| compound | system | method | remark | result |
|---|---|---|---|---|
| amorphous In-Ga-Zn-O (In:Ga:Zn = 1:2:1) | Ga atom (bonded to 4 O; to 5 O without the defect; 2.61 Å from the defect) at interstitial H (charge -1; as a hydroxyl; nearest metals Ga at 2.5 Å, Ga at 2.6 Å, Ga at 2.6 Å, In at 2.7 Å and Ga at 3.4 Å) | HSE06 on r2SCAN geometries | such values missed their lab check; a learned potential made the glass; metals trap two of the electrons, and in HSE06 such forms are almost never as stable as charge +1; includes a lasting rearrangement of the glass | ⁷¹Ga quadrupolar coupling constant C_Q 11.5 MHz |
| amorphous In-Ga-Zn oxide (In:Ga:Zn = 2:2:1) | Ga atom (neighbours O at 1.88, 1.90, 1.97 and 2.12 Å; H at 1.66 Å; nearest metal Zn at 2.74 Å; 1.66 Å from the defect) at interstitial H (charge -1; as H on metal; nearest metals Ga at 1.7 Å, Zn at 1.8 Å, Zn at 2.7 Å, Ga at 3.0 Å and Ga at 3.1 Å) | r²SCAN | such values missed their lab check; a learned potential made the glass; usually not the lowest form at this charge | ⁷¹Ga quadrupolar coupling constant C_Q -22.7 MHz; η (EFG) 0.85 |
| InGaZnO4 with an amorphous structure | Ga atom (with a share of the trapped electrons; neighbours O at 1.87, 1.90 and 1.93 Å; nearest metal Zn at 2.62 Å; 1.82 Å from the defect) at an O vacancy (charge 0; the missing O was bonded to 1 Ga and 3 Zn; nearest metals Zn at 1.7 Å, Zn at 1.8 Å, Ga at 1.8 Å, Zn at 2.6 Å and In at 3.4 Å) | HSE06 on r2SCAN geometries | such values missed their lab check; a learned potential made the glass | ⁷¹Ga quadrupolar coupling constant C_Q -16.4 MHz; η (EFG) 0.26 |
| amorphous In-Ga-Zn-O (In:Ga:Zn = 1:3:6) | Ga atom (with a share of the trapped electrons; neighbours O at 1.90, 1.92 and 1.92 Å; nearest metal Zn at 2.45 Å; 1.6 Å from the defect) at an O vacancy (charge 0; the missing O was bonded to 1 Ga and 2 Zn; nearest metals Zn at 1.6 Å, Ga at 1.6 Å, Zn at 2.2 Å, Zn at 2.6 Å and Ga at 3.3 Å) | LAK on r2SCAN geometries | such values missed their lab check; a learned potential made the glass | ⁷¹Ga quadrupolar coupling constant C_Q -24.2 MHz; η (EFG) 0.23 |
| amorphous In-Ga-Zn-O (In:Ga:Zn = 3:2:1) | Ga atom (bonded to 4 O at 1.83 to 1.89 Å), pristine, quenched model 2 | LAK on r2SCAN geometries | such values missed their lab check; a learned potential made the glass | ⁷¹Ga quadrupolar coupling constant C_Q 9.2 MHz |
| amorphous Ga-Zn oxide (Ga:Zn = 5:1) | Ga atom (bonded to 5 O; 3.53 Å from the defect) at interstitial H (charge -1; as a hydroxyl; nearest metals Ga at 2.3 Å, Zn at 2.8 Å, Ga at 3.0 Å, Ga at 3.1 Å and Ga at 3.1 Å) | LAK on r2SCAN geometries | such values missed their lab check; a learned potential made the glass; metals trap two of the electrons, and in HSE06 such forms are almost never as stable as charge +1 | ⁷¹Ga quadrupolar coupling constant C_Q 14.3 MHz |
| amorphous In-Ga-Zn-O (In:Ga:Zn = 1:1:2) | Ga atom (bonded to 4 O at 1.79 to 1.89 Å), pristine, quenched model 2 | r2SCAN with semicore states | such values missed their lab check; a learned potential made the glass; the sign means little, as η is near 1 | ⁷¹Ga quadrupolar coupling constant C_Q 18.2 MHz |
| amorphous In-Ga-Zn-O (In:Ga:Zn = 1:3:2) | Ga atom (bonded to 4 O at 1.79 to 1.91 Å), pristine, quenched model 5 | LAK on r2SCAN geometries | such values missed their lab check; a learned potential made the glass | ⁷¹Ga quadrupolar coupling constant C_Q 22.5 MHz |
| amorphous In-Ga-Zn oxide (In:Ga:Zn = 3:1:1) | Ga atom (bonded to 4 O at 1.79 to 1.87 Å), defect-free, quenched sample 4 | r2SCAN with semicore states | such values missed their lab check; a learned potential made the glass | ⁷¹Ga quadrupolar coupling constant C_Q -19.7 MHz |
| a-In-Ga-O (cation ratio In:Ga = 1:5) | Ga atom (bonded to 4 O; 3.58 Å from the defect) at an O vacancy holding one H (charge -1; as H on metal; the missing O was bonded to 3 Ga; nearest metals Ga at 2.1 Å, Ga at 2.2 Å, Ga at 2.3 Å, Ga at 3.1 Å and Ga at 3.7 Å) | LAK on r2SCAN geometries | such values missed their lab check; a learned potential made the glass; metals trap two of the electrons, and in HSE06 such forms are almost never as stable as charge +1; includes a lasting rearrangement of the glass | ⁷¹Ga quadrupolar coupling constant C_Q -21.9 MHz |
| amorphous In-Ga-Zn-O (In:Ga:Zn = 2:1:1) | Ga atom (bonded to 4 O at 1.81 to 1.87 Å), pristine, quenched model 6 | LAK on r2SCAN geometries | such values missed their lab check; a learned potential made the glass; the sign means little, as η is near 1 | ⁷¹Ga quadrupolar coupling constant C_Q -12.3 MHz |
| amorphous In-Ga-Zn-O (In:Ga:Zn = 4:2:3) | Ga atom (neighbours O at 1.78, 1.81, 1.86 and 1.91 Å; nearest metal Zn at 2.83 Å; 2.56 Å from the defect) at an O vacancy (charge +2; the missing O was bonded to 2 In and 2 Ga; nearest metals Ga at 2.3 Å, In at 2.3 Å, Ga at 2.6 Å, In at 2.6 Å and In at 3.4 Å) | r²SCAN | such values missed their lab check; a learned potential made the glass | ⁷¹Ga quadrupolar coupling constant C_Q 20.5 MHz; η (EFG) 0.48 |
| a-In-Ga-O (cation ratio In:Ga = 2:1) | Ga atom (bonded to 5 O; 2.93 Å from the defect) at interstitial H (charge +1; as a hydroxyl; nearest metals In at 2.4 Å, In at 2.6 Å, In at 2.7 Å, In at 2.7 Å and Ga at 2.9 Å) | LAK on r2SCAN geometries | such values missed their lab check; a learned potential made the glass | ⁷¹Ga quadrupolar coupling constant C_Q 12.1 MHz |
| amorphous In-Ga-Zn-O (In:Ga:Zn = 2:3:1) | Ga atom (bonded to 5 O; 2.74 Å from the defect) at an O vacancy holding one H (charge -1; as H on metal; the missing O was bonded to 1 In and 2 Ga; nearest metals Ga at 1.6 Å, Ga at 2.2 Å, In at 2.5 Å, Ga at 2.7 Å and Ga at 3.5 Å) | LAK on r2SCAN geometries | such values missed their lab check; a learned potential made the glass; it may ionize in a larger cell; metals trap two of the electrons, and in HSE06 such forms are almost never as stable as charge +1 | ⁷¹Ga quadrupolar coupling constant C_Q 10.5 MHz |
| amorphous In-Ga-Zn-O (In:Ga:Zn = 3:1:2) | Ga atom (bonded to 4 O at 1.84 to 1.88 Å), pristine, quenched model 3 | r²SCAN | such values missed their lab check; a learned potential made the glass | ⁷¹Ga quadrupolar coupling constant C_Q 14.3 MHz; η (EFG) 0.81 |
| Ga2O3 with an amorphous structure | Ga atom (bonded to 5 O; 2.35 Å from the defect) at interstitial H (charge +1; as a hydroxyl; nearest metals Ga at 2.3 Å, Ga at 2.6 Å, Ga at 2.7 Å, Ga at 2.8 Å and Ga at 2.9 Å) | HSE06 on r2SCAN geometries | such values missed their lab check; a learned potential made the glass; includes a lasting rearrangement of the glass | ⁷¹Ga quadrupolar coupling constant C_Q 16.5 MHz |
| amorphous In-Ga oxide (In:Ga = 3:1) | Ga atom (bonded to 4 O; 3.07 Å from the defect) at interstitial H (charge -1; as H on metal; nearest metals Ga at 1.5 Å, Ga at 3.0 Å, In at 3.0 Å, Ga at 3.1 Å and Ga at 3.2 Å) | HSE06 on r2SCAN geometries | such values missed their lab check; a learned potential made the glass; usually not the lowest form at this charge | ⁷¹Ga quadrupolar coupling constant C_Q 25.2 MHz |
| a-In-Ga-O (cation ratio In:Ga = 1:1) | Ga atom (bonded to 4 O; 3.12 Å from the defect) at interstitial H (charge +1; as a hydroxyl; nearest metals Ga at 2.4 Å, In at 2.7 Å, In at 2.8 Å, Ga at 3.1 Å and Ga at 3.3 Å) | r²SCAN | such values missed their lab check; a learned potential made the glass | ⁷¹Ga quadrupolar coupling constant C_Q 7.4 MHz; η (EFG) 0.61 |
| a-Ga-Zn-O (cation ratio Ga:Zn = 1:5) | Ga atom (bonded to 4 O; 3.81 Å from the defect) at interstitial H (charge -1; as a hydroxyl; nearest metals Zn at 2.5 Å, Zn at 2.5 Å, Zn at 2.6 Å, Zn at 2.6 Å and Zn at 3.1 Å) | HSE06 on r2SCAN geometries | such values missed their lab check; a learned potential made the glass; metals trap two of the electrons, and in HSE06 such forms are almost never as stable as charge +1; includes a lasting rearrangement of the glass | ⁷¹Ga quadrupolar coupling constant C_Q 13.4 MHz |
| amorphous In-Ga-Zn-O (In:Ga:Zn = 1:1:4) | Ga atom (bonded to 4 O; 3.11 Å from the defect) at interstitial H (charge -1; as H on metal; nearest metals Ga at 1.5 Å, Ga at 2.3 Å, Zn at 2.5 Å, Zn at 3.0 Å and Ga at 3.1 Å) | HSE06 on r2SCAN geometries | such values missed their lab check; a learned potential made the glass; usually not the lowest form at this charge; the sign means little, as η is near 1 | ⁷¹Ga quadrupolar coupling constant C_Q -7.1 MHz |
| amorphous In-Ga-Zn oxide (In:Ga:Zn = 2:1:2) | Ga atom (bonded to 4 O; 3.78 Å from the defect) at an O vacancy holding two H (charge 0; as two H on metals; the missing O was bonded to 2 In, 1 Ga and 1 Zn; nearest metals Zn at 1.9 Å, In at 2.2 Å, Ga at 2.3 Å, In at 2.6 Å and Zn at 3.1 Å) | LAK on r2SCAN geometries | such values missed their lab check; a learned potential made the glass; includes a lasting rearrangement of the glass; the sign means little, as η is near 1 | ⁷¹Ga quadrupolar coupling constant C_Q 9.6 MHz |